DFT results

According to PBEsol, boron replacing silicon (B_Si) (site 1 of 2) in GeMg4N8Si2Sn (P1, #1) (1 in 4) has a net spin moment of the cell of 1 μB and a largest spin moment on one atom of 0.249 μB.